According to LDA, Cd2VAsO7 (C2/m, monoclinic) (100% unlike-species pairs, C2/m ordering) has a hole effective mass (harmonic mean over directions) of 1.988 m₀ and an energy difference ΔE with respect to the Cm ordered configuration of 0.331 meV atom⁻¹.
According to PBEsol, Pb5Zr3Sn2O15 (R3m, rhombohedral) (remark: doubtful) has a hole effective mass (harmonic mean over directions) of 1.928 m₀.
According to PBE, NaCa2LaTi4O12 (P-42m, tetragonal) (+1.6% equibiaxial strain in (100), other strain components zero) has a hole effective mass (harmonic mean over directions) of 1.861 m₀, an energy relative to the unstrained structure of 7.584 meV atom⁻¹ and a ⟨σ∥⟩ (tension positive) of 6.258 GPa.
According to GLLB-SC, berndtite (tin disulfide) (P-3m1, trigonal) (+0.8% equibiaxial strain in (0001)) has a hole effective mass (harmonic mean over directions) of 0.556 m₀.
According to LDA, cristobalite-like GeSe2 (I-42d) (-2.4% uniaxial strain along [100], other dimensions held) has a hole effective mass (harmonic mean over directions) of 0.359 m₀.
At the PBEsol level, Sn3SiO8 (R-3, rhombohedral) (+1% equibiaxial strain in (0001), other strain components zero) (remark: doubtful) shows a hole effective mass (harmonic mean over directions) of 2.442 m₀.
At the PBEsol level, germanium nitride (P31c, trigonal) (+2% equibiaxial strain in (0001)) (remark: doubtful) shows a hole effective mass (harmonic mean over directions) of 1.294 m₀.
At the PBE level, Mg4Zn3O7 (Imm2, orthorhombic) (+3% equibiaxial strain in (010)) (remark: doubtful) shows a hole effective mass (harmonic mean over directions) of 2.442 m₀.
At the PBE level, GeSi2O6 (C2) (remark: doubtful) shows a hole effective mass (harmonic mean over directions) of 3.336 m₀.
At the LDA level, h-BN (P63/mmc) (remark: doubtful) shows a hole effective mass (harmonic mean over directions) of 0.894 m₀.
At the PBEsol level, CaCu2O4 (I41/a, tetragonal) (-4.5% equibiaxial strain in (001), other strain components zero) (remark: doubtful) shows a hole effective mass (harmonic mean over directions) of 3.249 m₀.
According to PBEsol, rubidium hexafluoroarsenate (R-3, rhombohedral) (remark: doubtful: two programs disagree under PBEsol) has a hole effective mass (harmonic mean over directions) of 6.651 m₀.
At the r2SCAN level, MgZnHf2O6 (R3) (-1.6% biaxial strain in the (0001) plane) (remark: doubtful) shows a hole effective mass (harmonic mean over directions) of 2.350 m₀ and an energy relative to the unstrained structure of 7.733 meV atom⁻¹.
According to PBEsol, alpha-quartz SiO2 (P3221) (-1.5% biaxial strain in the (11-20) plane) (remark: doubtful) has a hole effective mass (harmonic mean over directions) of 3.097 m₀.
According to LDA, a two-dimensional crystal of HfZrSn2Se8 (lattice fixed to that of HfZrSn2S8) has a hole effective mass (harmonic mean over directions) of 0.228 m₀.
According to r2SCAN, a sheet of TiZr2S4Se2 has a hole effective mass (harmonic mean over directions) of 0.207 m₀.